DFT results

Q: What does PBEsol on HSE06 geometries give for a S_N center in wurtzite aluminium nitride (P6₃mc) (charge 0, spin 1/2, about Cs symmetry, nucleus: N with 4 Al at 1.88 to 1.89 Å, 1.89 Å from the atom with the most spin)?
A: The ¹⁴N isotropic hyperfine coupling constant is 27.0 MHz, the ¹⁴N anisotropic hyperfine constant b (A∥ = a + 2b) is 0.92 MHz, the ¹⁴N nuclear quadrupole coupling constant is -0.39 MHz and the Voronoi atomic spin population ρ is 0.032 electrons.

Q: What does DD-PBE0 on HSE06 geometries give for the (V_Ga + Mn_Ga) complex in wurtzite gallium mononitride (charge -2, spin 3/2, about Cs symmetry, nucleus: N with 1 Mn at 1.72 Å and 2 Ga at 1.94 Å, 1.72 Å from the atom with the most spin) (remark: may be spin-contaminated)?
A: The ¹⁴N isotropic hyperfine coupling constant is -7.68 MHz, the ¹⁴N anisotropic hyperfine constant b (A∥ = a + 2b) is -3.32 MHz, the ¹⁴N nuclear quadrupole coupling constant is -1.02 MHz and the Voronoi atomic spin population ρ is -0.273 electrons.